Simulation summary

When the S interstitial (S_i) in weberite-type La3TaO7 is calculated with DFT-r2SCAN, the binding energy of a single interstitial S atom is -2.13 eV, the relaxation volume Ω_rel of an interstitial sulfur atom is 19.9 Å^3 and the change in total magnetic moment of the cell on adding one S atom is 0.00 μ_B.